Computed values

Formula & Method & TS bond distance of the cleaving C–C bond [Å] & abs(ν$_{imag}$) at the TS, rigid slab [cm-1] & Total net Bader charge of the adsorbed species in the TS geometry [e] & Zero-point energy correction to the forward activation energy [eV] \\
\hline
the reaction CH3C(CH2)(CH3)N* → CH3C(CH3)N* + CH2* on Mo(110) & rev-vdW-DF2 & 2.11 & 364 & -1.41 & -0.09 \\
the reaction C2H4* → 2 CH2* on Rh(211) & rev-vdW-DF2 & 1.97 & 522 & -0.29 & -0.08 \\
reaction cyclo[C(C(C)2)CHCHC(CH2)CHCH]* → cyclo[C(CC)CHCHC(CH2)CHCH]* + C* on Ru(0001) & rev-vdW-DF2 & 2.39 & 114 & -1.48 & -0.08 \\
decomposition of adsorbed CH$_2$CH to adsorbed CH$_2$ and adsorbed CH on the W(110) surface & rev-vdW-DF2 & 2.12 & 429 & -1.33 & -0.07 \\